Calculated properties

| formula | symmetry | method | volume per atom [Å3/atom] |
|---|---|---|---|
| Y3CuAg2Al3 | P-62m | PET-MAD-S 1.6 (machine-learned potential) | 20.7 |
| Zr2CrWN4 | C2/m | GGA-PBEsol | 10.4 |
| Cs2TlAlCl6 | Fm-3m | GGA-PBEsol | 30.2 |
| ordered Sn0.5Ge0.5Pb2 | Cm | SCAN | 36.7 |